DD-PBE0 on HSE06 geometries predicts that a complex of hafnium incorporated on the germanium sublattice and silicon incorporated on the germanium sublattice in hexagonal germanium(IV) oxide (charge +1, spin 1/2, about C1 symmetry, nucleus: O with 1 Si at 1.61 Å and 1 Ge at 1.76 Å, 2.57 Å from the atom with the most spin) (remark: HSE06, which gave the structure, may spread the hole too far) has a ¹⁷O A_iso of -1.93 MHz, an anisotropic ¹⁷O hyperfine coupling constant b (A∥ = a + 2b) of -4.40 MHz, a ¹⁷O NQCC of -6.00 MHz and a spin-up minus spin-down electron count in the atom's Voronoi cell of 0.022 electrons.
PBEsol on HSE06 geometries predicts that C on Al's site next to Mg on Al's site in alpha-Al2O3 [R-3c] (charge +1, spin 1/2, about C1 symmetry, nucleus: O with 3 Al at 1.77 to 1.87 Å, 2.61 Å from the atom with the most spin) has a ¹⁷O A_iso of -6.64 MHz, an anisotropic ¹⁷O hyperfine coupling constant b (A∥ = a + 2b) of -9.95 MHz, a ¹⁷O NQCC of 3.68 MHz and a spin-up minus spin-down electron count in the atom's Voronoi cell of 0.061 electrons.
PBEsol on HSE06 geometries gives palladium incorporated on the zirconium sublattice in m-zirconium(IV) oxide (charge +1, spin 1/2, about C1 symmetry, nucleus: O with 1 Pd at 2.00 Å and 2 Zr at 2.36 to 2.39 Å, with the most spin) (remark: a lower, rearranged state exists) a ¹⁷O A_iso of -24.1 MHz, an anisotropic ¹⁷O hyperfine coupling constant b (A∥ = a + 2b) of -83.6 MHz, a ¹⁷O NQCC of -5.77 MHz and a spin-up minus spin-down electron count in the atom's Voronoi cell of 0.581 electrons.
DD-PBE0 on HSE06 geometries gives a complex of barium incorporated on the hafnium sublattice and tantalum incorporated on the hafnium sublattice in baddeleyite-type hafnium(IV) oxide (charge 0, spin 1/2, about C1 symmetry, nucleus: O with 2 Hf at 2.00 to 2.06 Å, 1 O at 2.04 Å and 1 Ba at 2.45 Å, 2.04 Å from the atom with the most spin) (remark: this charge is never the stable one) a ¹⁷O A_iso of -62.9 MHz, an anisotropic ¹⁷O hyperfine coupling constant b (A∥ = a + 2b) of -72.4 MHz, a ¹⁷O NQCC of -6.27 MHz and a spin-up minus spin-down electron count in the atom's Voronoi cell of 0.428 electrons.
DD-PBE0 on HSE06 geometries gives F on O's site next to La on Zr's site in HfZrO4 [Pc] (polar orthorhombic phase, Hf and Zr in alternate (001) planes, charge +1, spin 1/2, on the O site with 2 Hf and 1 Zr at a mean 2.11 Å, about C1 symmetry, nucleus: O with 1 O at 2.07 Å, 1 Hf at 2.09 Å, 1 Zr at 2.12 Å and 1 La at 2.32 Å, with the most spin) (remark: a lower, rearranged state exists) a ¹⁷O A_iso of -56.3 MHz, an anisotropic ¹⁷O hyperfine coupling constant b (A∥ = a + 2b) of -84.6 MHz, a ¹⁷O NQCC of -8.75 MHz and a spin-up minus spin-down electron count in the atom's Voronoi cell of 0.514 electrons.
DFT-HSE06 gives technetium incorporated on the titanium sublattice in rutile titanium(IV) oxide [#136] (charge -2, spin 3/2, about Cs symmetry, nucleus: O with 2 Ti at 1.86 to 1.94 Å and 1 Tc at 2.05 Å, 2.05 Å from the atom with the most spin, mean of 2 alike) (remark: this charge is never the stable one) a ¹⁷O A_iso of -0.44 MHz, an anisotropic ¹⁷O hyperfine coupling constant b (A∥ = a + 2b) of -1.65 MHz, a ¹⁷O NQCC of -2.68 MHz, a η_EFG of 0.68, a spin-up minus spin-down electron count in the atom's Voronoi cell of 0.037 electrons and a p-projected spin magnetization within the atom's PAW sphere of 0.018 electrons.
DD-PBE0 on HSE06 geometries predicts that a complex of iron incorporated on the gallium sublattice and magnesium incorporated on the gallium sublattice in beta-gallium sesquioxide (charge +1, spin 3/2, on the Ga site with 6 O at a mean 2.00 Å and the Ga site with 6 O at a mean 2.00 Å, about C1 symmetry, nucleus: O with 1 Fe at 1.86 Å and 2 Ga at 1.89 to 1.91 Å, 1.86 Å from the atom with the most spin) (remark: the ground state is unsure) has a ¹⁷O A_iso of -6.89 MHz, an anisotropic ¹⁷O hyperfine coupling constant b (A∥ = a + 2b) of -4.71 MHz, a ¹⁷O NQCC of 7.24 MHz and a spin-up minus spin-down electron count in the atom's Voronoi cell of 0.035 electrons.
r²SCAN on HSE06 geometries predicts that a complex of silver incorporated on the zinc sublattice and nitrogen incorporated on the oxygen sublattice in zinc monoxide (ZnO) (charge +3, spin 1/2, about Cs symmetry, nucleus: O with 3 Zn at 1.93 to 2.02 Å and 1 Ag at 2.00 Å, 3.11 Å from the atom with the most spin, mean of 2 alike) (remark: in a test radical the isotropic part was over 25% off the all-electron value) has a ¹⁷O A_iso of -0.14 MHz and an anisotropic ¹⁷O hyperfine coupling constant b (A∥ = a + 2b) of 3.48 MHz.
PBEsol on HSE06 geometries predicts that a complex of nitrogen incorporated on the oxygen sublattice and silicon incorporated on the yttrium sublattice in C-type yttrium sesquioxide (charge -1, spin 1/2, on the Y site with 6 O at a mean 2.28 Å, about C1 symmetry, nucleus: O with 4 Y at 2.23 to 2.30 Å, 4.26 Å from the atom with the most spin) (remark: this charge is never the stable one) has a ¹⁷O A_iso of -15.9 MHz, an anisotropic ¹⁷O hyperfine coupling constant b (A∥ = a + 2b) of -3.03 MHz, a ¹⁷O NQCC of -1.03 MHz and a spin-up minus spin-down electron count in the atom's Voronoi cell of 0.061 electrons.
PBEsol on HSE06 geometries predicts that As on Si's site next to Hf on Si's site in alpha-quartz SiO2 [P3221] (charge 0, spin 1/2, about C1 symmetry, nucleus: O with 1 As at 1.72 Å and 1 Hf at 1.97 Å, 1.72 Å from the atom with the most spin) (remark: this charge is never the stable one) has a ¹⁷O A_iso of -8.57 MHz, an anisotropic ¹⁷O hyperfine coupling constant b (A∥ = a + 2b) of -5.88 MHz, a ¹⁷O NQCC of -5.99 MHz and a spin-up minus spin-down electron count in the atom's Voronoi cell of 0.032 electrons.
DD-PBE0 on HSE06 geometries gives nitrogen incorporated on the oxygen sublattice in zircon (ZrSiO4) (charge +3, spin 1, about C1 symmetry, nucleus: O with 1 Si at 1.63 Å and 2 Zr at 2.12 to 2.35 Å, 2.7 Å from the atom with the most spin) (remark: this charge is never the stable one; a lower, rearranged state exists) a ¹⁷O A_iso of -4.44 MHz, an anisotropic ¹⁷O hyperfine coupling constant b (A∥ = a + 2b) of -2.25 MHz, a ¹⁷O NQCC of -2.97 MHz and a spin-up minus spin-down electron count in the atom's Voronoi cell of 0.024 electrons.
DFT-HSE06 predicts that a complex of a silicon-on-hafnium antisite defect and a silicon-on-hafnium antisite defect in zircon-type hafnium(IV) silicate (charge +2, spin 1, about C1 symmetry, nucleus: O with 1 Si at 1.67 Å and 1 Hf at 2.16 Å, 2.84 Å from the atom with the most spin) has a ¹⁷O A_iso of -28.4 MHz, an anisotropic ¹⁷O hyperfine coupling constant b (A∥ = a + 2b) of -62.9 MHz, a ¹⁷O NQCC of -13.6 MHz, a η_EFG of 0.64, a spin-up minus spin-down electron count in the atom's Voronoi cell of 0.824 electrons and a spin-up minus spin-down s occupation in the atom's PAW sphere of 0.013 electrons.
DFT-HSE06 predicts that cobalt incorporated on the titanium sublattice in tetragonal strontium titanium trioxide [#140] (charge -1, spin 2, about C1 symmetry, nucleus: O with 1 Co at 1.85 Å, 1 Ti at 2.05 Å and 3 Sr at 2.64 to 2.78 Å, 1.85 Å from the atom with the most spin) (remark: the ground state is unsure; some of the distortion may be the host's own) has a ¹⁷O A_iso of -19.1 MHz, an anisotropic ¹⁷O hyperfine coupling constant b (A∥ = a + 2b) of -1.87 MHz, a ¹⁷O NQCC of -2.25 MHz, a η_EFG of 0.04, a spin-up minus spin-down electron count in the atom's Voronoi cell of 0.268 electrons and a spin-up minus spin-down s occupation in the atom's PAW sphere of 0.011 electrons.
DD-PBE0 on HSE06 geometries gives a complex of boron incorporated on the magnesium sublattice and titanium incorporated on the magnesium sublattice in magnesium monoxide (MgO) (charge +2, spin 1/2, about C1 symmetry, nucleus: O with 5 Mg at 2.09 to 2.14 Å and 1 Ti at 2.15 Å, 2.15 Å from the atom with the most spin) a ¹⁷O A_iso of 0.95 MHz, an anisotropic ¹⁷O hyperfine coupling constant b (A∥ = a + 2b) of -2.43 MHz, a ¹⁷O NQCC of -0.77 MHz and a spin-up minus spin-down electron count in the atom's Voronoi cell of 0.017 electrons.